Calculated properties

## cubic strontium manganese tin oxide Sr4MnSn3O12 (space group Im-3m)
r2SCAN+U results
Mn 3d electron count per atom (filled states): 4.8
occupied Mn 3d band centre relative to the VBM: -3.80 eV
Sn 5s electron count per atom (filled states): 0.5
occupied Sn 5s band centre relative to the VBM: -7.18 eV
Sn 5p electron count per atom (filled states): 0.9
occupied Sn 5p band centre relative to the VBM: -4.35 eV

## tetragonal Mg-Ir-Pt compound Mg2IrPt (space group P4/mmm)
r2SCAN meta-GGA results
Ir 5d electron count per atom (filled states): 8.6
band center ε_5d − E_F of occupied Ir states: -1.93 eV
Pt 5d electron count per atom (filled states): 9.4
band center ε_5d − E_F of occupied Pt states: -3.04 eV

## orthorhombic scandium indium silicide Sc5In2Si2 (space group Cmce)
r2SCAN meta-GGA results
Si 3p electron count per atom (filled states): 3.3
band center ε_3p − E_F of occupied Si states: -2.76 eV

## tetragonal Y-V-Pd compound Y2VPd9 (space group P4/mmm)
r2SCAN meta-GGA results
Y 4d electron count per atom (filled states): 2.0
band center ε_4d − E_F of occupied Y states: -2.92 eV
V 3d electron count per atom (filled states): 3.6
band center ε_3d − E_F of occupied V states: -2.07 eV
Pd 4d electron count per atom (filled states): 9.3
band center ε_4d − E_F of occupied Pd states: -2.84 eV

## LaYAgIn (space group F-43m)
r2SCAN meta-GGA results
Ag 4d electron count per atom (filled states): 9.8
band center ε_4d − E_F of occupied Ag states: -4.97 eV
In 5s electron count per atom (filled states): 1.2
band center ε_5s − E_F of occupied In states: -5.58 eV
In 5p electron count per atom (filled states): 2.5
band center ε_5p − E_F of occupied In states: -1.54 eV

## orthorhombic lithium barium neptunium nitride LiBaNpN3 (space group Cmcm)
r2SCAN meta-GGA results
Ba 5p electron count per atom (filled states): 5.9
occupied Ba 5p band centre relative to the VBM: -12.36 eV
Np 6d electron count per atom (filled states): 2.0
occupied Np 6d band centre relative to the VBM: -2.87 eV
Np 5f electron count per atom (filled states): 3.8
occupied Np 5f band centre relative to the VBM: -1.22 eV

## rhombohedral Ca-Zr-Bi compound CaZrBi2 (space group R-3m)
r2SCAN+rVV10 results
Zr 4d electron count per atom (filled states): 2.8
band center ε_4d − E_F of occupied Zr states: -2.33 eV
Bi 6s electron count per atom (filled states): 1.7
band center ε_6s − E_F of occupied Bi states: -10.91 eV
Bi 6p electron count per atom (filled states): 4.1
band center ε_6p − E_F of occupied Bi states: -2.39 eV

## Sr5Ga2Sn5 (space group C2/m)
r2SCAN meta-GGA results
Sn 5p electron count per atom (filled states): 3.4
band center ε_5p − E_F of occupied Sn states: -1.77 eV

## orthorhombic potassium bismuth telluride K8Bi2Te (space group Immm)
r2SCAN+rVV10 results
Te 5s electron count per atom (filled states): 1.8
occupied Te 5s band centre relative to the VBM: -10.43 eV
Te 5p electron count per atom (filled states): 5.3
occupied Te 5p band centre relative to the VBM: -2.09 eV

## Sc3AlC3 (space group Pnma)
r2SCAN meta-GGA results
Sc 3d electron count per atom (filled states): 1.7
Al 3p electron count per atom (filled states): 1.7
C 2p electron count per atom (filled states): 3.6
occupied C 2p band centre relative to the VBM: -2.20 eV

## orthorhombic barium beryllium neptunium sulfide Ba2BeNpS5 (space group Cmc21)
r2SCAN+rVV10 results
Ba 5p electron count per atom (filled states): 6.0
occupied Ba 5p band centre relative to the VBM: -11.84 eV
Np 6d electron count per atom (filled states): 2.3
Np 5f electron count per atom (filled states): 3.9
occupied Np 5f band centre relative to the VBM: -0.61 eV
S 3p electron count per atom (filled states): 4.8

## C12H9N2O5PV (space group P21/m)
r2SCAN+rVV10 results
C 2p electron count per atom (filled states): 2.6
occupied C 2p band centre relative to the VBM: -6.06 eV
P 3p electron count per atom (filled states): 1.1
occupied P 3p band centre relative to the VBM: -6.98 eV
O 2p electron count per atom (filled states): 4.9
occupied O 2p band centre relative to the VBM: -4.50 eV